With DFT-PBEsol, we obtain for GaIn₅Cu₂P₄S₄ (I-42m) a CuIn₃P₂S₂–CuGa₃P₂S₂ mixing energy (P-4m2 endmembers as reference) of 0.898 meV/atom.